First-principles data

When pyrochlore lanthanum hafnate is calculated with PBE+D3 (remark: the highest polar mode's), the TO phonon frequency at Γ is 487 1/cm.
When ilmenite NiTiO3 [R-3] is calculated with r²SCAN (remark: the highest polar mode's), the TO phonon frequency at Γ is 676 1/cm.
We ran MS2 on cubic barium fluoride [No. 225] and found that its TO phonon frequency at Γ is 175 1/cm. When it is measured, the zone-centre TO phonon is 184 cm⁻¹ (fluorite, F1u mode, infrared).
We ran B3LYP on beta-MnS [F-43m] and found that its TO phonon frequency at Γ is 265 1/cm.